Simulation summary

- Sn2Ge2S3Se5 (P3m1), Al substituting for Sn (next to 6 Se), 1 in 6: rMS-RPBEl computed highest occupied to lowest unoccupied eigenvalue gap 0.000 eV
- BGaIn2Sb4 (Pmm2), neutral Ga_In, 32 atoms per supercell: GGA-PBEsol mean density of states in a window of roughly ±0.4 eV centred on E_F 0.095 states/eV per atom
- Mg2Pd3Cu3 (Pmmm), Ag substituting for Cu (next to 4 Cu, 4 Mg and 4 Pd), 1 in 12: MACE-MPA-0 (machine-learned potential) substitutional energy -0.1 eV
- AlAu2 (110) (Fm-3m), 4.2 Å thick: HSE mean density of states in a window of roughly ±0.2 eV centred on E_F 0.270 states/eV per atom
- Br5NiRb2 (100) (I4mm), 18.6 Å thick: r²SCAN surface energy γ 0.1 J/m2
- Br7Cd4I (Pm): HSE06+D3 ΔH_mix relative to CdBr2 (R-3m) and CdI2 (R-3m) 4.015 meV atom⁻¹
- Y4CoAg (C2/c): HSE (remark: doubtful: it includes the strain energy of another functional's geometry) formation enthalpy -0.1 eV per atom
- AlMnPd6 (P4/mmm), neutral C_i, 32-atom supercell, referenced to the pure elements: BEEF-vdW (remark: doubtful: it includes the strain energy of another functional's geometry) formation energy 1.5 eV
- Cd3Hg3S5Te (P3m1), neutral Cd_i, 36-atom supercell, referenced to the pure elements: WC (remark: doubtful: it includes the strain energy of another functional's geometry) formation energy 0.8 eV
- Al4NbZr (F-43m), Sc_Zr, 1/4 substitution: HSE mean density of states in a window of roughly ±0.4 eV centred on E_F 0.299 states/eV per atom
- Zr2Ir2NiCuAl2 (P-4m2), Hf substituting for Zr, 25% Hf: HSEsol mean density of states in a window of roughly ±0.4 eV centred on E_F 0.493 states/eV per atom
- Mn2CoAl2B2 (Cmmm), (100) surface, 5.7 Å film: r²SCAN average nearest-neighbor distance ⟨d_NN⟩ 2.117 Å, closest atom–atom distance 1.753 Å
- Ag3C6KRb2 (C2/m): r²SCAN CBM effective mass 0.64 m_e
- InScYZn (F-43m): MS1 mean density of states in a window of roughly ±0.2 eV centred on E_F 0.704 states/eV per atom, Fermi velocity averaged over the Fermi surface 3.334 10⁵ m/s
- AgCu3Sb4Sr2 (P-4m2), neutral V_Cu (5-fold site), 30 atoms per supercell: TM mean density of states in a window of roughly ±0.4 eV centred on E_F 0.357 states/eV per atom
- epsilon-InSe, 2D form, 3L: GLLB-SC hole effective mass (harmonic mean over directions) 3.279 m_e
- Cr5InV6 (Immm): r2SCAN+rVV10 volume per atom 13 Å3/atom
- O11SrTa4 (P6_322), Mg_Ta (site 2 of 2), 1/8 substitution: sX-LDA (remark: doubtful) computed largest energy gap near the Fermi level 1.439 eV
- O3VZn (010) (Cmcm), 5.1 Å thick: r2SCAN+rVV10 (remark: doubtful: it includes the strain energy of another functional's geometry) surface energy γ 0.9 J/m2
- V3Cu2 (I4/mmm), Pd substituting for Cu, 1 in 10: PET-OMat-S (machine-learned potential) substitutional energy -0.7 eV
- PtPb3Bi (P42/mnm), Sn substituting for Bi, 1 in 8: HISS mean density of states in a window of roughly ±0.4 eV centred on E_F 0.345 states/eV per atom
- Al6FeGe2 (P31m), Si_Ge, 1/12 substitution: HISS (remark: doubtful: the cells may differ in a second way, such as a distortion that only some of them made, so their differences needn't come from the stated change) mean density of states in a window of roughly ±0.4 eV centred on E_F 0.176 states/eV per atom
- RaSr2S3 (P-3m1), (11-20) surface, 8.7 Å film: r2SCAN+SOC (remark: doubtful: it includes the strain energy of another functional's geometry) surface energy γ 0.8 J/m2
- B2GaGeHf4 (Amm2): r²SCAN volume per atom 17 Å3/atom